Simulation summary

HfZrO₄ [P1̄], tantalum interstitial defect, ordered alloy | hybrid DFT (HSE06) (remark: a lower state may be missing; spin-orbit coupling matters here, and is left out; less sure for a partly filled d or f shell; the host's gap may be too narrow; this method missed its lab check) | (+/0) thermodynamic transition level above the valence band edge 4.57 eV | (+/0) thermodynamic transition level below the conduction band edge 0.87 eV | (0/-) thermodynamic transition level above the valence band edge 4.85 eV | (0/-) thermodynamic transition level below the conduction band edge 0.60 eV
Si_Sn in free-standing puckered monolayer SnSe | r2SCAN+rVV10 + SOC (remark: one charge is never the lowest in HSE06 (negative U); such values missed their lab check) | (+/0) thermodynamic transition level above the valence band edge 0.02 eV | (+/0) thermodynamic transition level below the conduction band edge 1.28 eV | vacuum-aligned ε(+1/0) -4.62 eV
α-Al2O3 [R-3c], C on O's site next to Ge on Al's site, in its lowest form at each charge | hybrid DFT (HSE06) (remark: not checked against measurements) | (0/-) thermodynamic transition level above the valence band edge 4.43 eV | pressure coefficient of ε(0/-1) − EV 13 meV/GPa | shift per unit pressure of the (0/-1) trap depth measured from the conduction band edge, EC − ET 38 meV/GPa
baddeleyite (ZrO₂), technetium incorporated on the zirconium sublattice, spin-polarized, total moment 2 μB at charge state -1 and 1 μB at charge state -2 | hybrid DFT (HSE06) (remark: the spin is unsure) | (-/2-) thermodynamic transition level above the valence band edge 4.77 eV | (-/2-) thermodynamic transition level below the conduction band edge 0.52 eV